DFT results

initially clean TiN(100) in which N is replaced by 3 F, 1.4 per square nanometre, recoil ejection of TiF from the surface, centre-of-mass kick of 8.397 eV on TiF along the outward normal, anchored by 4 Ti-N and 1 Ti-F bonds, Ti lying 1.79 Å under the highest atom, 0.71 nm² cell, 0 K, one trajectory by r²SCAN molecular dynamics → rise of the TiF (at 120.68 fs) 3.51 Å, rise of the TiF (at 151.56 fs) 4.00 Å